## monoclinic Ga4STe5 [C2/m]
HSE06 results
remark: doubtful: this method may have relaxed the cell to another structure than the given one
DOS near EF (about ±0.2 eV): 0.270 states/eV per atom

## Y5LiIn4 [P4/mmm], at 4 GPa
r2SCAN results
DOS near EF (about ±0.2 eV): 0.585 states/eV per atom

## tetragonal U2Cu2In [P4/mbm]
HSE06 results
remark: not the ground state
DOS near EF (about ±0.2 eV): 0.377 states/eV per atom
spin polarization near the Fermi level: 43.92 %
maximum atom-resolved spin moment: 2.536 Bohr magnetons

## orthorhombic Ti2Ga [Cmcm], +3% shear, axes [001] and [100]
r2SCAN results
remark: doubtful: the average over energy may be far from the value at the Fermi level itself, and can even change the other way
DOS near EF (about ±0.2 eV): 0.872 states/eV per atom